We ran LAK on HfNbSi4C6 in #8 and found that its density of states within about 0.4 eV of the Fermi energy is 0.298 states/eV per atom.